Calculated properties

At the rev-vdW-DF2 level, MoHf2S6 in No. 148 (at 2 GPa) shows a reflectivity at 589 nm of 41.52 %, a refractive index at 589 nm of 2.666, a refractive index at 193 nm of 2.350 and a k at 193 nm of 1.787.

At the r2SCAN meta-GGA level, wolframite-type WFeO4 (biaxially strained by +2.25% in the (001) plane) (remark: doubtful: two programs disagree under PBEsol) shows a reflectivity at 589 nm of 14.46 %, a k at 589 nm of 0.162 and a k at 193 nm of 1.135.

According to r2SCAN meta-GGA, GaCuZn2Se4 in No. 38 has a reflectivity at 589 nm of 23.80 %, a refractive index at 589 nm of 2.822, a k at 589 nm of 0.454, a refractive index at 193 nm of 2.325 and a k at 193 nm of 2.283.

According to LAK, AgAcTeO6 in No. 149 has a reflectivity at 589 nm of 24.18 %, a refractive index at 589 nm of 1.631, a k at 589 nm of 1.297, a refractive index at 193 nm of 1.821 and a k at 193 nm of 0.403.

According to HSE06 hybrid DFT, Rb2TeO2F4 in I4/m (-2.25% uniaxial strain along [100]) has a reflectivity at 589 nm of 3.537 %, a refractive index at 589 nm of 1.463, a k at 589 nm of 0.000 and a refractive index at 193 nm of 1.649.

At the LAK level, Pt2Si3 in No. 194 (+1% axial strain in the [11-20] direction) shows a reflectivity at 589 nm of 43.82 %, a refractive index at 589 nm of 2.625, a k at 589 nm of 2.356, a refractive index at 193 nm of 1.991 and a k at 193 nm of 1.819.

According to MS0, GaV4Ge in No. 123 has a reflectivity at 589 nm of 53.70 %, a refractive index at 589 nm of 3.950, a k at 589 nm of 3.102, a refractive index at 193 nm of 1.632 and a k at 193 nm of 2.539.

According to DFT-LDA, UIr2Si2 in P4/nmm (remark: not the ground state) has a reflectivity at 589 nm of 56.90 %, a refractive index at 589 nm of 3.127, a k at 589 nm of 3.462, a refractive index at 193 nm of 2.214 and a k at 193 nm of 2.017.

According to DFT (PBEsol), K2CuAuCl6 in I4/mmm (remark: doubtful: the result may have an error that comes from the set-up or the analysis) has a reflectivity at 589 nm of 22.83 %.

At the r2SCAN meta-GGA level, MgSiO3 post-perovskite in Cmcm (-2% biaxial strain in the (001) plane) shows a reflectivity at 589 nm of 7.482 %, a refractive index at 589 nm of 1.753, a k at 589 nm of 0.000, a refractive index at 193 nm of 1.942 and a k at 193 nm of 0.007. When unstrained MgSiO3 (enstatite) is measured, the refractive index is 1.65 (approximate average index).

According to r2SCAN meta-GGA, HgSr2Ge in No. 123 (P4/mmm-type order, 33% pairs of dissimilar atoms) (remark: doubtful) has a reflectivity at 589 nm of 58.08 %, a refractive index at 589 nm of 1.879, a k at 589 nm of 3.105 and a k at 193 nm of 1.538.

According to r2SCAN+D3(BJ), Ga4N2PAs in No. 25 has a reflectivity at 589 nm of 28.73 %, a refractive index at 589 nm of 3.100, a k at 589 nm of 0.767, a refractive index at 193 nm of 1.759 and a k at 193 nm of 1.758.

At the r2SCAN+D3(BJ) level, Zr3S2SeTe3 in No. 146 shows a reflectivity at 589 nm of 37.59 %, a refractive index at 589 nm of 2.137, a k at 589 nm of 1.964, a refractive index at 193 nm of 1.546 and a k at 193 nm of 1.482.

At the DFT (PBEsol) level, Ir2Bi2O7 in No. 227 shows a reflectivity at 589 nm of 16.03 %, a refractive index at 589 nm of 2.251, a k at 589 nm of 0.394, a refractive index at 193 nm of 1.700 and a k at 193 nm of 1.637.

At the DFT (PBEsol) level, B2 RuTi in No. 221 (under +6.75% shear between [110] and [001]) shows a reflectivity at 589 nm of 58.48 %, a k at 589 nm of 3.492 and a refractive index at 193 nm of 0.881.

According to r2SCAN meta-GGA, pyrochlore Pt2Lu2O7 (biaxially strained by -3.6% in the (111) plane) (remark: doubtful: two programs disagree under PBEsol) has a reflectivity at 589 nm of 22.84 %.